aluminium nitride, Sc–vacancy complex (Sc_{Al}–V_{N}), charge -1, spin 1, about Cs symmetry, nucleus: Al with 4 N at 1.86 to 1.93 Å, 3.05 Å from the atom with the most spin; HSE (remark: the isotropic part lacks core polarization); ²⁷Al principal hyperfine constant Aii (smallest in magnitude): -2.54 MHz; intermediate-magnitude principal value of the ²⁷Al hyperfine tensor: -6.39 MHz; ²⁷Al principal hyperfine constant Aii (largest in magnitude): -6.43 MHz
gallium monoarsenide, Fe in an interstitial position (Feᵢ), q = +1, 3 unpaired spins; PBEsol (partly with r²SCAN force constants) + T-matrix (remark: not checked against measurements; the defect's scattering is probably a little low; a charged defect's resonance can depend on the cell's size; leaves out scattering by the defect's spin or reorientation; rough, as an atom is too loosely held to be harmonic; sensitive to a small gap between the defect's levels); lowest resonance frequency in phonon scattering from the phase shifts, including broad resonances: 0.80 THz
alpha-Al2O3 (R-3c), interstitial W, net spin 1 μB at charge +3 and 2 μB at charge +2, in a metastable form at charge +3; DD-r²SCAN (remark: one charge is never the lowest (negative U); the same atoms are lower as another defect; from an extrapolated curve; such barriers missed their lab check, and real ones can be far lower); ΔEb for hole capture, q = +2 (classical, from potential energy curves along the configuration coordinate): 1.89 eV
amorphous In-Ga-Zn oxide (In:Ga:Zn = 1:1:2), In atom (neighbours O at 2.07, 2.11, 2.14, 2.15 and 2.35 Å; nearest metal Zn at 3.04 Å; 4.22 Å from the defect) at an O vacancy holding one H (charge 0; as H on metal; the missing O was bonded to 1 In, 1 Ga and 1 Zn; nearest metals In at 2.0 Å, Zn at 2.2 Å, Ga at 2.4 Å, Zn at 3.1 Å and Zn at 3.2 Å); LAK on r²SCAN geometries (remark: not checked against measurements; a learned potential made the glass; it may ionize in a larger cell; the isotropic part lacks core polarization; this form is never the stable one in HSE06); isotropic part of the ¹¹⁵In hyperfine tensor: 91.0 MHz; ¹¹⁵In hyperfine coupling tensor principal component (smallest in magnitude): 86.0 MHz; principal value of A(¹¹⁵In) with the second-largest magnitude: 87.0 MHz; ¹¹⁵In A-tensor principal value (largest by absolute value): 99.0 MHz
reaction MoCp2Cl2* + Si* → MoCp2Cl* + SiCl* on Mo(110); harmonic transition-state theory on optB88-vdW//rev-vdW-DF2 (remark: the same calculation in rev-vdW-DF2 missed its lab check on barriers; an adsorbate's ring lies on the surface, and has nearly left its metal; the barrier may be too low, as DFT didn't follow the whole path; the barrier may be far too high, as the path may not begin at the reactant's lowest pose); log10(k_rev/s⁻¹) at 300 °C, per site at unit coverages: -18.5
pristine Ir(111) slab, band of the skeletal bend at N bonded to two C and two Ir (mixed with the rock of CH3 bonded to N; the higher in wavenumber of 2 such; one mode per cell) at the reacting site after the step SiMe3* → SiMe2* + Me* (earlier: SiMe3(NMe2) dissociates at its bond to NMe2), supercell cross-section 1.0 nm²; GGA-PBEsol (remark: not checked against measurements; the product may have lower forms); IR intensity per cell with the field normal to the surface: 0.0 km/mol
bare tetragonal SrTiO3(001), SrO-ended, ordered monolayer of the thiol C18H38S (R-SH → RS* + H*, R = octadecyl, H* on a surface anion), coverage 3.3 molecules nm⁻², 1 per surface cell; rev-vdW-DF2; gauche defect count of the molecular tails: 0 per cell; mean count of surface attachment bonds: 2 per molecule; average S–Sr bond length (molecule–surface): 3.00 Å
polar orthorhombic HfO₂ (space group Pca2_1) with 6.25% of the cations replaced by Y and 6.25% by Nb, (001) epitaxial film, biaxial strain of -2%, alloy modelled by one Hf₂₈Y₂Nb₂O₆₄ SQS, spatially uniform switching where the spacer layers turn polar and the polar layers turn into spacers; HSE06 on r²SCAN+rVV10 geometries (remark: not checked against measurements); ferroelectric switching barrier: 66.3 meV per formula unit
clean bixbyite Y₂O₃(111), reaction YCl3(NH3)* + 3 H* (on O) → Y vacancy holding 3 H + YCl3(NH3)(g) at a top Y atom (originally bonded to 5 O), 1.94 nm^2 surface supercell; ωB97M-V//r²SCAN+rVV10 (remark: not checked against measurements; a state may be metastable); etch product desorption energy: 7.02 eV
O at the Σ13 (510)[001] symmetric tilt grain boundary in bcc W, area per solute atom of 0.77 nm²; RPBE (remark: the same calculation in r2SCAN missed its lab check); solute trapping energy at the most stable trap site relative to an interstitial site in bulk W, negative if trapped: -3.15 eV
gallium mononitride, Ge–vacancy complex (Ge_{Ga}–V_{N}), S = 1/2 center, net charge +1, symmetry ~C3v; r²SCAN on HSE06 geometries; total gallium spin population: 0.31 electrons; total germanium spin population: 0.30 electrons; total nitrogen spin population: 0.39 electrons
a-InGaO (In:Ga = 2:1), Ga atom (bonded to 5 O; 3.74 Å from the defect) at an O vacancy (charge +2; the missing O was bonded to 2 In and 2 Ga; nearest metals In at 2.1 Å, Ga at 2.2 Å, In at 2.2 Å, Ga at 2.5 Å and Ga at 3.7 Å); LAK on r²SCAN geometries (remark: such values missed their lab check; a learned potential made the glass); ⁷¹Ga quadrupole coupling constant (C_Q): 11.4 MHz